Computed values

r2SCAN+rVV10 run on 6L WSe₂ stacked AbA CaC AbA CaC AbA BcB, stacking written from the bottom layer up, anion sites capitalized (remark: not checked against measurements) finished: Ev(Γ) vs. top-surface vacuum level = -5.119 eV, proportion of the valence-band-edge state localised in layer 1 from the bottom = 2 %, proportion of the valence-band-edge state localised in layer 2 from the bottom = 13 %, proportion of the valence-band-edge state localised in layer 3 from the bottom = 27 %, proportion of the valence-band-edge state localised in layer 4 from the bottom = 28 %, proportion of the valence-band-edge state localised in layer 5 from the bottom = 23 %
DD-r2SCAN run on baddeleyite-type HfO₂, defect pair of an interstitial H atom and a vacant Hf site, total magnetic moment 0 μB for q = -1 and 1 μB for q = -2, metastable configuration at q = -2 (remark: one charge is never the lowest (negative U); the carrier changes its orbital on the way; one vibration describes it poorly; from an extrapolated curve; such barriers missed their lab check, and real ones can be far lower) finished: electron capture barrier Eb (classical, CCD, initial charge state q = -1) = 0.01 eV, activation barrier for capture of an electron at charge -1, Marcus model = 0.02 eV
PBE0-D3(BJ)/SMD//B3LYP-D4 run on aqueous-phase reaction between HF and GeF(OH)(GeH₃)₂ forming GeH₄ and GeF₂(OH)(GeH₃), un-ionized molecules at 1 M in pure water, without explicit solvation (remark: checked against only a few measurements; the continuum hydrates HF too weakly) finished: change in Gibbs energy on reaction at 25 °C = -39.0 kJ/mol
LAK on r2SCAN geometries run on non-crystalline In–Ga–Zn oxide with [In]:[Ga]:[Zn] = 1:3:6, O atom (bonded to 1 In, 1 Ga and 2 Zn; 3.19 Å from the defect) at interstitial H (charge -1; as H on metal; nearest metals Zn at 1.7 Å, Zn at 1.8 Å, Zn at 1.9 Å, Zn at 2.4 Å and Ga at 3.1 Å) (remark: such values missed their lab check; a learned potential made the glass; usually not the lowest form at this charge; includes a lasting rearrangement of the glass) finished: NQCC C_Q for ¹⁷O = 2.09 MHz
LAK on r2SCAN geometries run on amorphous gallium zinc oxide with an atomic Ga:Zn ratio of 2:1, Ga atom (bonded to 4 O at 1.81 to 1.86 Å), no defects, quench #3 (remark: such values missed their lab check; a learned potential made the glass) finished: nuclear quadrupole coupling constant C_Q of ⁷¹Ga = -10.1 MHz
BEEF-vdW on rev-vdW-DF2 geometries run on Ag(111) (clean surface), ordered monolayer of the phosphonic acid C11H25O4P (R-PO(OH)2 → RPO3H* + ½ H2, R = 11-hydroxyundecyl) (remark: this kind of calculation missed its lab check) finished: surface coverage that minimizes the energy per molecule (out of 3.47, 3.97 and 4.63) = 3.97 molecules/nm²
r2SCAN molecular dynamics run on bare Si0.5Ge0.5(100), with buckled dimers (p(2×2)), recoil ejection of Ge from the surface, kick along the outward normal to the Ge atom, which has 3 Ge-Si bonds to the surface and lies 0.05 Å below the highest atom, 1.22 nm² cell at 0 K (remark: not checked against measurements; a weaker kick sends it skimming sideways, and might free it in the end) finished: Eth for recoil ejection = 8.02 eV, threshold recoil energy divided by the unrelaxed removal energy = 1.38
ωB97X-D3(BJ) run on gas-phase insertion reaction of SiF₂ with RuCl₂(CO)₃ giving Ru(SiClF₂)Cl(CO)₃ finished: Ru–Cl distance in the product (broken bond) = 3.56 Å, MBO(Ru···Cl) for the cleaved bond in the product = 0.05, interatomic distance R(Ru-Si) of the newly created bond in the product = 2.27 Å, Mayer bond order between the newly bonded Ru and Si atoms in the product = 1.08, interatomic distance R(Si-Cl) of the newly created bond in the product = 2.03 Å, Mayer bond order between the newly bonded Si and Cl atoms in the product = 1.22